r²SCAN run on Ge₃Ru₄V (Im3̄m) finished: maximum atomic magnetic moment μ_max = 0.80 Bohr magnetons, saturation magnetic polarisation Js = 0.07 T, absolute spin polarisation at the Fermi level = 59 %, energy of the lowest non-ferromagnetic order relative to the ferromagnetic state = 15 meV per magnetic atom
r²SCAN run on InMnRu₂ (I4/mmm) (remark: the magnetic order is undecided) finished: maximum atomic magnetic moment μ_max = 3.33 Bohr magnetons, saturation magnetic polarisation Js = 0.65 T, absolute spin polarisation at the Fermi level = 33 %, energy of the lowest non-ferromagnetic order relative to the ferromagnetic state = 3.6 meV per magnetic atom
HSE06 run on Cu₅Sn₂V (Pm) (remark: the magnetic order is undecided) finished: maximum atomic magnetic moment μ_max = 2.58 Bohr magnetons, saturation magnetic polarisation Js = 0.00 T, energy of the lowest non-ferromagnetic order relative to the ferromagnetic state = -118 meV per magnetic atom
r²SCAN run on Fe₂InRe (Cmcm) (remark: the magnetic order is undecided) finished: maximum atomic magnetic moment μ_max = 2.89 Bohr magnetons, saturation magnetic polarisation Js = 1.01 T, absolute spin polarisation at the Fermi level = 32 %, energy of the lowest non-ferromagnetic order relative to the ferromagnetic state = 0.0 meV per magnetic atom
r2SCAN+U run on TlAl7Cr7GeSb8O48 (Cmm2) (remark: the magnetic order is undecided) finished: maximum atomic magnetic moment μ_max = 1.79 Bohr magnetons, saturation magnetic polarisation Js = 0.22 T, energy of the lowest non-ferromagnetic order relative to the ferromagnetic state = 0.0 meV per magnetic atom
r²SCAN run on Ti4Sn2O9 (C2) finished: maximum atomic magnetic moment μ_max = 0.42 Bohr magnetons, saturation magnetic polarisation Js = 0.00 T, energy of the lowest non-ferromagnetic order relative to the ferromagnetic state = -15 meV per magnetic atom
r²SCAN run on As₄Fe₃Mn (Pm) finished: maximum atomic magnetic moment μ_max = 3.20 Bohr magnetons, saturation magnetic polarisation Js = 0.10 T, absolute spin polarisation at the Fermi level = 75 %, energy of the lowest non-ferromagnetic order relative to the ferromagnetic state = -74 meV per magnetic atom
r2SCAN+U run on manganostibite (AsMn₇O₁₂Sb) (remark: the magnetic order is undecided) finished: maximum atomic magnetic moment μ_max = 4.22 Bohr magnetons, saturation magnetic polarisation Js = 0.23 T, energy of the lowest non-ferromagnetic order relative to the ferromagnetic state = -42 meV per magnetic atom